First-principles data

Within r2SCAN, for the best-conducting or the mean polarisation, Y2Cu2In in P4/mbm is found to have a lowest plasmon energy ħω_p (highest-conductivity or averaged polarization) of 13.09 eV. Within r2SCAN+D4, AgI in R3m, #160 is found to have a smallest energy separation to the next band among states near the valence band maximum of 0.00 eV, a hole effective mass in the lightest direction of 0.64 m0, a VB1–VB2 splitting at the VBM of 0.00 eV and an average in-plane me* of 0.27 m0. Within r2SCAN, CuTl2 in Fm-3m is found to have a theoretical band gap Eg of 0.0 eV. Ca3BiSb in R-3 was studied in r2SCAN, where its net magnetization equals 0.0 Bohr magnetons per atom. Within r2SCAN, CaCdSn in P-62m is found to have a localized surface plasmon resonance quality factor −ε1/ε2 at 555 nm of 0.14, a reflectivity at 555 nm of 61 %, a T_vis (daylight, 10 nm thick film) of 15 % and a difference in reflectivity between polarization directions at a wavelength of 555 nm of 7 points. Within r2SCAN+rVV10, from the optical spectrum, HfMoTe in P4/nmm, #129 is found to have an intraband plasma frequency of 2.61 eV. LiPtH2 in P4/mmm, #123 was studied in r2SCAN, where its net magnetization equals 0.0 Bohr magnetons per atom. Ca2Mn4As3P in P-3m1, #164 was studied in r2SCAN+rVV10, where its density equals 4.45 g/cm3, its ΔE vs. competing phases equals 3 meV/atom and its atomisation energy per atom equals 4.03 eV/atom. CsNbMoO6 in Ima2, #46 was studied in HSE06, where its ε∞ equals 4.14, its frequency of the softest optical mode at the Brillouin-zone center equals 44 1/cm and its max. Gamma-point phonon frequency (incl. LO/TO splitting) equals 990 1/cm. Within r2SCAN+rVV10, NaBe2As2 in P-3m1, #164 is found to have a formation energy from the elements of -0.4 eV/atom. Rb4CdP2 in R-3m, #166 (temperature: 300) was studied in Boltzmann equation in r2SCAN+rVV10, where its r²SCAN+rVV10 κl,avg at T = 300 K equals 1.11 W/(m·K). Within r2SCAN, of the electrons alone, at long wavelengths, Na3HoCl6 in R3 is found to have a real part of the refractive index of 1.598 and a double refraction of 0.000. Au4Sn5 in R3m was studied in r2SCAN+rVV10, where its density equals 10.94 g/cm3, its ΔE vs. competing phases equals 32 meV/atom, its atomisation energy per atom equals 3.71 eV/atom and its DOS(EF) equals 0.42 per eV per atom. GaGeP in P3m1, #156 was studied in r2SCAN, where its density equals 4.54 g/cm3 and its atomisation energy per atom equals 3.68 eV/atom. Within r2SCAN, Ho2MgGe2 in P4/mbm, #127 (remark: 4f moments left out) is found to have a net magnetization of 0.0 Bohr magnetons per atom. CaHBr in P4/nmm was studied in G0W0@r2SCAN (with r2SCAN's spin-orbit coupling added), where its theoretical Eg^dir (G0W0+SOC) equals 6.71 eV and its theoretical Eg,dir − Eg (G0W0+SOC) equals 0.13 eV. Within r2SCAN, FeGaAs2 in I-42d is found to have a formation energy from the elements of -0.1 eV/atom. Rb2MgCdI6 in Fm-3m, #225 was studied in an optimally tuned hybrid with spin-orbit coupling, where its theoretical band gap Eg equals 2.3 eV. AgBa2PF2 in P63/mmc, #194 was studied in r2SCAN, where its theoretical Kane energy at the minimum direct band gap equals 1.81 eV. KGe3P in P3m1, #156 was studied in r2SCAN, where its formation energy from the elements equals -0.1 eV/atom. Within HSE06, Cd2SbP2I in C2/c is found to have a theoretical band gap Eg of 2.0 eV. Within r2SCAN, Ni3InSnS2 in R-3m, #166 is found to have an average volume per atom of 16 A^3/atom. Within r2SCAN, Li4TeO5 in P-1, #2 is found to have a net magnetization of 0.0 Bohr magnetons per atom. Within G0W0 with spin-orbit coupling, HgMoO4 in C2/c, #15 is found to have a theoretical band gap Eg of 3.9 eV. Cd3In in Pm-3m, #221 was studied in r2SCAN, where its density equals 8.23 g/cm3, its ΔE vs. competing phases equals 27 meV/atom and its DOS(EF) equals 0.31 per eV per atom. Measurements on Li4RhH4 (I4/m) find a density of 2.707 g/cm³ (tetragonal, single crystal, single-crystal X-ray diffraction). Within PBEsol, Li4RhH4 in I4/m, #87 is found to have a density of 2.86 g/cm3 and a DOS(EF) of 0.14 per eV per atom. chalcopyrite LiAlTe2 was studied in HSE06, where its theoretical direct gap Eg^dir equals 3.09 eV. Na5MgSnSb in R3m was studied in r2SCAN+rVV10, where its net magnetization equals 0.0 Bohr magnetons per atom. SbCl2F in P-1, #2 was studied in r2SCAN+rVV10, where its average volume per atom equals 24 A^3/atom. GaN was studied in r2SCAN+rVV10, where its net magnetization equals 0.0 Bohr magnetons per atom. Within r2SCAN, YPd2Zn3 in P6/mmm, #191 is found to have an average volume per atom of 17 A^3/atom. Within BEEF-vdW, Ac3RuIr2Sn3 in P-62m, #189 is found to have an average volume per atom of 25 A^3/atom.